Computed values

Q: What does r²SCAN+rVV10 give for TaWMo2Co12 (P-6m2, hexagonal)?
A: The density of states within about 0.4 eV of the Fermi level is 0.640 states/eV per atom, the spin polarisation near the Fermi level is -4.62 % and the largest spin moment on one atom is 0.726 μB.

Q: What does OFR2 give for Nb3Rh (Pm-3n, cubic)?
A: The density of states within about 0.4 eV of the Fermi level is 0.888 states/eV per atom.

Q: What does DFT-HSE06 give for Y substituting for Ba in Ba6IrPt2 (R-3) (1 in 24)?
A: The density of states within about 0.4 eV of the Fermi level is 0.555 states/eV per atom.

Q: What does r²SCAN+SOC give for B substituting for C (next to 3 Si and 1 Ti) in NbTi2SiC4 (P3m1) (1 in 16)?
A: The density of states within about 0.4 eV of the Fermi level is 0.308 states/eV per atom.

Q: What does DFT-r2SCAN give for the point defect Co_Mo in MoB (C2/c, monoclinic) (1/14 substitution)?
A: The density of states within about 0.4 eV of the Fermi level is 0.437 states/eV per atom.

Q: What does DFT-r2SCAN give for the point defect W_Ti (next to 1 Rh and 12 Ti) in Ti5Rh (P4/mmm, tetragonal) (1/20 substitution)?
A: The density of states within about 0.4 eV of the Fermi level is 1.221 states/eV per atom.

Q: What does TM give for SrRh2Ga2 (I4/mmm, tetragonal)?
A: The density of states within about 0.4 eV of the Fermi level is 0.345 states/eV per atom.

Q: What does LDA (VWN) give for Ti2SnS6 (P-31m, trigonal)?
A: The density of states within about 0.4 eV of the Fermi level is 0.243 states/eV per atom.

Task: estimate the MVS result for the point defect W_Ag in phi-AgIn2 (1/8 substitution).
Answer: density of states within about 0.4 eV of the Fermi level 0.474 states/eV per atom

Task: estimate the DFT-HSE06 result for the neutral point defect v_Cu in Zr2CuAs4 (P-4m2, tetragonal) (supercell size: 28 atoms).
Answer: density of states within about 0.4 eV of the Fermi level 0.191 states/eV per atom

Task: estimate the HISS result for La6NiSn2 (Fm-3m, cubic).
Answer: density of states within about 0.4 eV of the Fermi level 0.828 states/eV per atom

Task: estimate the DFT-HSE06 result for TiS (P-6m2, hexagonal).
Answer: density of states within about 0.4 eV of the Fermi level 0.134 states/eV per atom